Simulation summary

HfNi₅P₂ (space group Immm, no. 71) | r²SCAN | elastic stiffness constant C11: 312 GPa | elastic stiffness constant C12: 128 GPa | elastic stiffness constant C13: 158 GPa | elastic stiffness constant C22: 411 GPa | elastic stiffness constant C23: 143 GPa | elastic stiffness constant C33: 321 GPa